When Pt4Te3S (I-42m) is calculated with PET-OMAD-S (machine-learned potential) (remark: doubtful: the cell and its end members may not have kept one structure), the energy of mixing from PtS and PtTe in the P42/mmc structure is 67.36 meV/atom. When orthorhombic ordered PtTe₀.₅S₀.₅ (#69) is calculated with PET-OMAD-S (machine-learned potential) (remark: doubtful: the cell and its end members may not have kept one structure), the energy of mixing from PtS and PtTe in the P42/mmc structure is 116.9 meV/atom.